First-principles data

At the DFT-r2SCAN level, BiP9 (P2_1/m, no. 11) shows a mean atomic volume of 25 Å³ per atom.
According to r2SCAN+rVV10, ScSbO4 (P2_1/c, no. 14) has a mass density of 5.44 g/cm^3, an E_compound − E_competing phases of -80 meV per atom and an atomization energy per atom of 5.69 eV atom⁻¹.
According to r2SCAN+U, Li4ScCr3Si4O16 (P2, no. 3) has a shear modulus of 110 GPa and a Young's modulus (Y) of 274 GPa.
According to DFT-r2SCAN, Mg2FeIr2 (I4/mmm) has an incompressibility of 106 GPa.
According to DFT-HSE06, aeschynite-type CaTa2O6 has a static k value of 41. Measurements on CaTa2O6 (phase not stated) find a static permittivity of 21.2 (ceramic, microwave frequency).
At the r2SCAN+rVV10 level, Co2Sn3Te3 (R32, no. 155) shows a magnetic moment per atom of 0.0 μ_B/atom.
According to DFT-r2SCAN, the (112) ZrCoGa2Al3 surface (Cmmm, no. 65) (no spin) has a work function φ of 4.1 eV.
At the r2SCAN+D4 level, Sb2AsSe (Cm, no. 8) shows an interlayer sliding barrier of 2.96 meV/Å^2 and a sliding energy barrier (higher value if there are two interlayer gaps) of 2.96 meV/Å^2.